Simulation summary

crystal	space group	system	functional	remark	result
Ni3Sr2O5	Cmmm, orthorhombic	-	PET-OMat-S (machine-learned potential)	-	bulk modulus 87 GPa
HgAu2SiS3Se	Cm, monoclinic	-	DFT-HSE06	-	calculated smallest direct gap 1.566 eV; median energy of the optical transitions 5.953 eV
Sc2GaF9	P-3m1	-3.6% uniaxial strain along [0001], other dimensions held	DFT-r2SCAN	-	calculated smallest direct gap 7.446 eV
Sc3S2	R-3m, rhombohedral	under biaxial strain of -4.5% in the (10-10) plane, other dimensions fixed	PET-OMAD-S (machine-learned potential)	-	energy relative to the unstrained cell 54.44 meV/atom; mean in-plane stress, positive in tension -11.43 GPa
Cu4PtCo2	Imm2, orthorhombic	-	DFT-HSE06	doubtful: it includes the strain energy of another functional's geometry	energy of formation -0.05 eV per atom
carbon bisulfide (CS2)	P4_2/mnm, tetragonal	4 GPa	EV93	-	calculated band gap 2.34 eV
Ir9CrV2	P4/mmm, tetragonal	-	optB88-vdW	-	net moment 0.11 μB per atom
CoNiCaC2	I-4m2, tetragonal	-	PBEsol+SOC	-	density of states within about 0.2 eV of the Fermi level 0.674 states/eV per atom